With GGA-PBE, we obtain for Co₃IrPd (P2/m) (remark: doubtful: it includes the strain energy of another functional's geometry) an energy of mixing from Ir2Co3 and Pd2Co3 in the R-3m structure of 27.97 meV/atom.